Simulation summary

Task: estimate the PBEsol ΔSCF on r2SCAN geometries result for an O atom (bonded to 1 Si at 1.64 Å and 2 Ru at 2.17 to 2.24 Å; 1.7 Å into the amorphous SiO2 from the electrode's outer plane) in a stack of metal-insulator-metal stack (amorphous SiO₂, Ru(0001) electrodes, O excess of 1.1 atoms/nm²) (remark: atoms' shifts narrowly missed their lab check; one small model of the interface; the shift's zero is unsure by a few tenths of an eV).
Answer: core-level O 1s binding-energy shift (relative to the mean line 3 to 5.5 Å from the metal in the amorphous SiO2) -1.57 eV, initial-state part of the O 1s shift (relative to the mean line 3 to 5.5 Å from the metal in the amorphous SiO2) 0.29 eV and final-state (screening) part of the O 1s shift (relative to the mean line 3 to 5.5 Å from the metal in the amorphous SiO2) -1.86 eV

Task: estimate the DFT-HSE06 result for Ca-site P in CaF₂ (Fm3̄m, #225) (remark: this charge state isn't settled).
Answer: distance from the P atom to its nearest neighbour, F (charge +3) 1.59 Å, displacement of the P atom from the lattice site (charge +3) 0.59 Å, distance from the P atom to its nearest neighbour, F (charge +1) 1.75 Å, displacement of the P atom from the lattice site (charge +1) 0.51 Å, distance from the P atom to its nearest neighbour, F (charge 0) 1.70 Å and displacement of the P atom from the lattice site (charge 0) 0.34 Å

Q: What does ωB97M-V/SMD//B3LYP-D4 with no outer waters give for the aqueous conversion of [MoOCl(OH)3(H2O)]⁻ (distorted octahedral, doublet) to [MoOCl(OH)3]⁻ (trigonal bipyramidal, doublet) (H₂O(l) used to balance the equation) (remark: not checked against measurements)?
A: The standard Gibbs energy change at 25 °C is -11.7 kJ/mol.

Q: What does r2SCAN+rVV10//rev-vdW-DF2 give for conversion of surface-bound cyclo[C(CC)CHCHCHCHCH] to cyclo[C(CC)CCHCHCHCH] by O adatoms, with OH* as co-product, on Ru(101̄5) (remark: not checked against measurements)?
A: The reaction energy (each species adsorbed separately) is 0.42 eV.

Q: What does ωB97X-D3(BJ) give for gaseous Mg(OH)(OEt)⁺ (doublet, cation of: ethoxo(hydroxo)magnesium)?
A: The zero-point energy is 2.137 eV.

Task: estimate the ωB97M-V//ωB97X-D3(BJ) result for the HfCl₄ + NH₃⁺ product channel in the gas-phase dissociation of HfCl₄(NH₃)⁺ (remark: not checked against measurements).
Answer: dissociation energy at 0 K 1.06 eV

Task: estimate the LDA on r2SCAN+rVV10 geometries result for a free-standing (011) film of 8 cation layers cut from monoclinic (P21/c) Hf0.5Zr0.5O2 (Hf and Zr in alternate planes, with 4 H2O taken up on each face per 38 Å² cell) (remark: the same calculation in r2SCAN+rVV10 missed its lab check).
Answer: surface energy (mean of both faces, relative to the crystal and free H2O at 0 K) -1.0 J/m2 and energy change from the bare film (per H2O taken up, negative if favorable) -1.621 eV

Q: What does rev-vdW-DF2//r2SCAN+rVV10 give for MoO2Cl2 adsorbed on a full inhibitor layer of butanethiol (bound by BuSH → C4H9S* + H*; 5.1 per nm²) on pristine C54-TiSi₂(001) (1.57 nm² supercell) (remark: not checked against measurements; the slab has a lower form)?
A: The molecular adsorption energy (negative if bound) is -0.57 eV.

Q: What does ωB97M-V//ωB97X-D3(BJ) give for gaseous SiMe3(NiPr2) (name: (diisopropylamino)trimethylsilane)?
A: The change in the cation's energy on relaxing from the neutral's geometry is -0.42 eV.

Task: estimate the r2SCAN+rVV10 on rescaled PBEsol geometries result for the step along [1-11] on the (110) surface of W (Im-3m) (unreconstructed, one layer high, from the vicinal (3 2 -1) surface with terraces 6.4 Å wide) (remark: such dipoles came out smaller than the few measured ones).
Answer: step dipole moment per period (positive if it lowers the work function) 0.211 D

Q: What does RPBE at r2SCAN's lattice give for Zn-site Mg in InGaZnO₄ (P2/m, #10) (ordered rows of Ga and Zn, defect charge 0, Cs point symmetry)?
A: The mean distance from Mg to 4 O neighbours (for the defect's Mg) is 1.967 Å.

Task: estimate the r2SCAN-D4//ωB97X-D3(BJ) result for the gas-phase dissociative electron attachment e⁻ + Ga(allyl)2 → Ga(allyl) + allyl⁻ (remark: not checked against measurements).
Answer: thermochemical threshold energy at 0 K 0.18 eV

Task: estimate the detailed balance with unit sticking on rev-vdW-DF2 result for surface-bound CH₃NCH₂ on silicon-terminated CoSi₂(111) (remark: this method missed its lab check on binding energies).
Answer: log10 of the desorption rate constant in s⁻¹ (200 °C) 3.1, log10 of the desorption rate constant in s⁻¹ (300 °C) 5.7 and log10 of the desorption rate constant in s⁻¹ (400 °C) 7.6

Q: What does scalar-relativistic r2SCAN give for an isolated pair of neutral Ca and V atoms (lowest electronic state found)?
A: The highest occupied orbital energy (1.1 Å apart) is -3.27 eV, the highest occupied orbital energy (1.2 Å apart) is -2.80 eV, the highest occupied orbital energy (1.3 Å apart) is -2.45 eV, the highest occupied orbital energy (1.4 Å apart) is -2.23 eV, the highest occupied orbital energy (1.5 Å apart) is -2.88 eV and the highest occupied orbital energy (1.6 Å apart) is -3.06 eV.

Task: estimate the transition-state theory on RPBE with r2SCAN+rVV10's prefactor result for a single Ir adatom at an A-type step on Ir(111) with In in every other edge site (remark: the same calculation in r2SCAN+rVV10 missed its lab check on barriers; the adatom is metastable, as it's lower once it enters or rearranges the surface; the added element's arrangement is assumed).
Answer: rate per path of descending the step by a hop (25 °C) 0.00038 s⁻¹, rate per path of descending the step by a hop (100 °C) 0.54 s⁻¹, rate per path of descending the step by a hop (250 °C) 2100 s⁻¹ and rate per path of descending the step by a hop (400 °C) 210000 s⁻¹

Task: estimate the PBEsol on rescaled r2SCAN geometries (VASP) result for Zr on Si's site at the I3 (T2) stacking fault on (0001) in Si (P6₃/mmc, #194) (0 charge state, referenced to the corresponding site in the bulk) (remark: not checked against measurements).
Answer: site energy (1.2 Å from the fault's middle, in hexagonal stacking) 0.577 eV and site energy (2.0 Å from the fault's middle, in cubic stacking) -0.022 eV

Task: estimate the DD-PBE0 on HSE06 geometries result for interstitial Co in monoclinic HfO2 (P21/c) (charge +3, spin 1, about Ci symmetry, nucleus: O with 4 Hf at 2.15 to 2.27 Å, 2.58 Å from the atom with the most spin, mean of 2 alike).
Answer: isotropic ¹⁷O hyperfine coupling a -8.31 MHz, axial ¹⁷O hyperfine coupling b (A∥ = a + 2b) -3.79 MHz and net spin on the atom (in its Voronoi cell) 0.038 electrons

Task: estimate the HSE06 on r2SCAN geometries result for an In atom (bonded to 5 O; to 6 O without the defect; 2.65 Å from the defect) at an O vacancy holding one H (charge +1; as H on metal; the missing O was bonded to 3 In and 1 Ga; nearest metals In at 2.1 Å, Ga at 2.2 Å, In at 2.3 Å, In at 2.7 Å and Zn at 3.0 Å) in a-InGaZnO (In:Ga:Zn = 4:1:1) (remark: such values missed their lab check, which had only other elements; a learned potential made the glass).
Answer: quadrupole coupling C_Q of ¹¹⁵In -247 MHz

Q: What does HSE06 on r2SCAN geometries give for a Zn atom (bonded to 4 O; 3.68 Å from the defect) at an O vacancy (charge +2; the missing O was bonded to 1 Ga and 3 Zn; nearest metals Zn at 2.1 Å, Ga at 2.3 Å, Zn at 2.5 Å, Zn at 2.6 Å and Zn at 3.1 Å) in a-InGaZnO (In:Ga:Zn = 1:3:6) (remark: such values missed their lab check; a learned potential made the glass; includes a lasting rearrangement of the glass)?
A: The quadrupole coupling C_Q of ⁶⁷Zn is 37.1 MHz.

Q: What does B2GP-PLYP-D3(BJ)//ωB97X-D3(BJ) give for the gas-phase dissociative electron attachment e⁻ + CH2=CHCN → CHCHCN⁻ + H (parent molecule: acrylonitrile) (remark: not checked against measurements)?
A: The thermochemical threshold energy at 0 K is 2.94 eV.

Q: What does scalar-relativistic r2SCAN give for an isolated neutral F–I atom pair (lowest-lying state found, measured from the free-atom dissociation limit) (remark: not checked against measurements)?
A: The interaction energy (1.8 Å apart) is -2.827 eV.

Q: What does r2SCAN with HSE06 band edges give for a Cr interstitial defect in ZrO₂ (P4₂/nmc, #137) (growth conditions chosen to minimise the dopant's formation energy, Cr chemical potential 0 eV referenced to the element) (remark: a lower state may be missing; an unsure finite-size correction; not checked against measurements)?
A: The formation energy with Fermi level at valence band top (charge +5) is -11.39 eV and the formation energy with Fermi level at valence band top (charge +4) is -9.97 eV.

Q: What does DFT-r2SCAN give for the Sc self-interstitial in Al₃Sc (Pm3̄m, #221) (with one Al atom displaced off-site)?
A: The relaxation volume (216-site supercell) is 37.8 Å³ and the distance from the defect atom to the nearest Al atom is 2.81 Å.

Task: estimate the DFT-r2SCAN result for Ni substituting for Si at the metastable form of the coincidence interface of Si-terminated NiSi2(111) with N-terminated TiN(111) (single antisite per 0.88 nm², domain-matched 7:12 in surface cells, rotated 10.9°, residual strain of -2.8% and -2.8% in the TiN) (remark: not checked against measurements; an idealized interface, with no sites tried inside the TiN; the clean interface may be only metastable; the conductor would break within itself first; the fracture surfaces are metastable).
Answer: free-surface segregation energy from a substitutional site in bulk NiSi2 (negative if bound) (antisite atom on the NiSi2 fracture surface) 0.33 eV

Task: estimate the harmonic transition-state theory on optB88-vdW//rev-vdW-DF2 result for the reaction CH3C(CH)O* → CH3C(C)O* + H* on Mo(110) (remark: the same calculation in rev-vdW-DF2 missed its lab check on barriers).
Answer: log10 of the forward rate constant in s⁻¹ (200 °C) 6.4, log10 of the forward rate constant in s⁻¹ (300 °C) 7.6, log10 of the forward rate constant in s⁻¹ (400 °C) 8.5 and log10 of the backward rate constant in s⁻¹ (300 °C, per site at unit coverages) 4.1

Q: What does transition-state theory on ωB97M-V//r2SCAN+rVV10 give for MoO2Br2 adsorbed on OH- and NH-terminated β-Si₃N₄(0001) (6.0 OH/nm², 6.0 NH/nm²) (at a gas pressure of 10 Pa, in a 1.50 nm² simulation cell) (remark: not checked against measurements; the slab has a lower form)?
A: The log10 of the equilibrium fractional coverage by the intact molecule, ignoring reactions (250 °C) is -7.1.

Q: What does LAK on r2SCAN geometries give for an O atom (bonded to 2 In and 1 Ga; 2.40 Å from the defect) at interstitial H (charge +1; as a hydroxyl; nearest metals In at 2.6 Å, In at 2.7 Å, In at 2.8 Å, Ga at 3.0 Å and In at 3.2 Å) in a-InGaZnO (In:Ga:Zn = 10:1:1) (remark: such values missed their lab check; a learned potential made the glass)?
A: The quadrupole coupling C_Q of ¹⁷O is 4.32 MHz.

Q: What does DFT-HSE06 give for a •Si≡O_3 centre near the Si(001)/SiO₂ interface (model 4) (depth in a-SiO₂ = 3.8 Å, relative to interface 1) (remark: one site in one model; this method missed its lab check)?
A: The isotropic Si-29 hyperfine coupling of the atom with the most spin (charge state 0) is -1264.3 MHz.

Task: estimate the CCSD(T)//ωB97X-D3(BJ) result for the dipolar dissociation (DD) channel e⁻ + NiCl₂(AsH₃) → Cl⁻ + [NiCl(AsH₃)]⁺ + e⁻ (gas phase) (remark: not checked against measurements).
Answer: thermochemical threshold energy at 0 K 7.73 eV

Q: What does B2GP-PLYP-D3(BJ)//ωB97X-D3(BJ) give for gaseous MgO (name: magnesium monoxide) (remark: not checked against measurements; not a one-electron transition, so may not be a spectrum's first strong band)?
A: The vertical electron affinity is 1.34 eV.

Q: What does rev-vdW-DF2 give for the dissociation of adsorbed TaCl into adsorbed Ta and Cl on Si-terminated TaSi₂(101̄2) (remark: this method missed its lab check)?
A: The activation barrier from the adsorbed reactant is 1.61 eV.

Q: What does r2SCAN+rVV10 give for SiH2I2 adsorbed on bare Cu(111) (coverage 1.14 per nm², reacted: split into SiH2I (on Cu) and I (on Cu), 1 I-Si bond opened) (remark: this method missed its lab check; other products may be lower)?
A: The reactive adsorption energy from the gas (negative if exothermic) is -2.68 eV.